Simulation summary

Q: What does r²SCAN give for CaLaIrO$_6$ (P$\bar{3}$1c)?
A: The density of states at the Fermi level with spin-orbit coupling is 0.50 per eV per atom.

Q: What does r²SCAN give for Nb$_2$Ni$_3$Si (R$\bar{3}$m)?
A: The magnon stiffness is 627 meV Å² and the micromagnetic exchange constant is 9.2 pJ/m.

Task: estimate the r²SCAN with HSE06 band edges result for the point defect $\mathrm{Ca_{i}}$ in Ca$_2$ZrO$_4$ (Pbam) (in the growth that favours it most) (remark: further charges may be stable).
Answer: energy of defect formation with the Fermi level at the gap centre 0.86 eV

Task: estimate the r²SCAN result for the point defect $\mathrm{v_{Si}}^{0}$ in Cu$_5$Si$_2$S$_7$ (Cc) (site 4a at 0.14 0.17 0.71, Si-rich) (remark: ends as Cu on Si's site beside a vacancy of Cu).
Answer: net magnetic moment change Δμ 0.0 μ_B

Task: estimate the r²SCAN + spin-orbit coupling result for Ca$_2$NiIr (R3m).
Answer: orbital magnetic moment of nickel with spins along c -0.006 μ_B, orbital magnetic moment of iridium with spins along c 0.043 μ_B and Ir orbital moment for magnetization along the a axis 0.079 μ_B

Task: estimate the r²SCAN+rVV10 result for Sr$_5$P$_2$ (C2/c).
Answer: formation energy -0.86 eV/atom

Q: What does r²SCAN with HSE06 band edges give for CuS on InAs(001) (remark: this method failed its lab check)?
A: The n-type Schottky barrier height is -0.49 eV.

Task: estimate the HSE result for KMgMnBr6 (P-31c).
Answer: calculated electronic band gap 0.52 eV